Simulation summary

bare Cu(111) surface, reaction Si(nPr)Cl3 → SiC3H7Cl2* + Cl* (Si(nPr)Cl3 = trichloro(propyl)silane), cell footprint 0.88 nm² by rev-vdW-DF2//r²SCAN+rVV10 (remark: not checked against measurements) -> energy of the adsorbed products relative to the separated reactants -0.98 eV
reaction Al(Me-amd)I* → AlI* + Me-amd* on Al-terminated θ-CuAl2(001), Me-amd: N,N'-dimethylacetamidinate by r²SCAN+rVV10//rev-vdW-DF2 (remark: this method puts whole depositions too far uphill) -> reaction energy with each species adsorbed separately 0.34 eV
step from cyclo[C(C(CH₂)(CH₃))CHCHC(CH₃)CHCH]* and O* (initial state) to cyclo[C(C(CH)(CH₃))CHCHC(CH₃)CHCH]* and OH* (final state) on the Ru(101̄1) facet by RPBE//rev-vdW-DF2 (remark: not checked against measurements) -> reaction energy with each species adsorbed separately 0.40 eV
bond scission of adsorbed HN(CH₃)₂ that gives N(CH₃)₂* and H* on tungsten (110) by r²SCAN+rVV10//rev-vdW-DF2 (remark: not checked against measurements) -> reaction energy with each species adsorbed separately -0.87 eV